A defect pair of a vacant gallium site and a hafnium substitutional on indium (Va_Ga–Hf_In) in monoclinic InGaZnO4 (indium gallium zinc oxide) (P2/m) (Ga and Zn ordered in rows, charge -1, spin 1/2, on the In site with 6 O at a mean 2.19 Å, about C1 symmetry, nucleus: Zn with 4 O at 1.95 to 2.00 Å, 1.96 Å from the atom with the most spin, the higher in isotropic coupling's size of 2 such) was studied in hybrid DFT (HSE06) (remark: the isotropic part lacks core polarization), where its isotropic ⁶⁷Zn hyperfine coupling a equals -18.0 MHz and its axial ⁶⁷Zn hyperfine coupling b (A∥ = a + 2b) equals -1.89 MHz. Si(100)-p(2×2) + 3.4 Cl/nm², adsorbed on the bare buckled-dimer surface (1.18 nm² cell) was studied in HSE06//r2SCAN+rVV10 (remark: r2SCAN+rVV10 missed its lab check on level shifts), where its highest occupied level of the slab (relative to vacuum) equals -6.09 eV and its lowest unoccupied level of the slab (relative to vacuum) equals -4.93 eV.